First-principles data

Calculations on a H interstitial paired with a H interstitial in m-zirconia (defect charge of 0) with r2SCAN (remark: such values missed their lab check, which had only other elements) yield an initial-state Zr 3d binding-energy shift from the perfect crystal (one atom 2.1 Å from the defect's centre) of 0.05 eV, an initial-state Zr 3d binding-energy shift from the perfect crystal (one atom 2.7 Å from the defect's centre) of 0.09 eV, an initial-state Zr 3d binding-energy shift from the perfect crystal (one atom 2.8 Å from the defect's centre) of 0.07 eV, an initial-state Zr 3d binding-energy shift from the perfect crystal (one atom 3.0 Å from the defect's centre) of 0.01 eV, an initial-state Zr 3d binding-energy shift from the perfect crystal (mean over 2 atoms 3.2 Å from the defect's centre) of 0.01 eV and an initial-state Zr 3d binding-energy shift from the perfect crystal (one atom 3.7 Å from the defect's centre) of -0.06 eV. Calculations on a S atom occupying an O lattice site in monoclinic HZO in Pc, monoclinic (polar orthorhombic polymorph, (001) planes occupied alternately by hafnium and zirconium, defect of net charge +2 at the oxygen position 2.04 to 2.13 Å from 2 Hf and 2.17 Å from 1 Zr) with r2SCAN (remark: such values missed their lab check, which had only other elements) yield an initial-state Zr 3d binding-energy shift from the perfect crystal (one atom 2.5 Å from the defect's centre) of 0.11 eV and an initial-state Zr 3d binding-energy shift from the perfect crystal (one atom 3.1 Å from the defect's centre) of 0.37 eV.